{"formula": "wurtzite GaN", "sg": "P63mc", "case": "B on Ga's site next to Fe on Ga's site, charge -1, spin 2, about C1 symmetry, nucleus: Ga with 4 N at 1.92 to 1.96 Å, 3.18 Å from the atom with the most spin", "xc": "r2SCAN on HSE06 geometries", "remark": "the isotropic part lacks core polarization; in a test radical the isotropic part was over 25% off the all-electron value", "⁶⁹Ga isotropic hyperfine coupling [MHz]": 11.0, "Ga-69 dipolar hyperfine constant A_dip (A∥ = A_iso + 2A_dip) [MHz]": 0.75}
{"formula": "GaAs", "case": "W_{Ga}, charge 0, spin 1/2, about D2d symmetry, nucleus: Ga with 4 As at 2.45 to 2.47 Å, 4.02 Å from the atom with the most spin, mean of 4 alike", "xc": "r2SCAN on HSE06 geometries", "remark": "the ground state is unsure; the isotropic part lacks core polarization; in a test radical the isotropic part was over 25% off the all-electron value", "⁶⁹Ga isotropic hyperfine coupling [MHz]": 143, "Ga-69 dipolar hyperfine constant A_dip (A∥ = A_iso + 2A_dip) [MHz]": 7.08}
{"formula": "beta-Ga2O3", "sg": "C2/m", "case": "Ca_{Ga}, charge 0, spin 1/2, on the Ga site with 6 O at a mean 2.00 Å, about C1 symmetry, nucleus: Ga with 6 O at 1.94 to 2.07 Å, 2.07 Å from the atom with the most spin", "xc": "r2SCAN on HSE06 geometries", "remark": "the isotropic part lacks core polarization; in a test radical the isotropic part was over 25% off the all-electron value", "⁶⁹Ga isotropic hyperfine coupling [MHz]": -44.3, "Ga-69 dipolar hyperfine constant A_dip (A∥ = A_iso + 2A_dip) [MHz]": -0.54}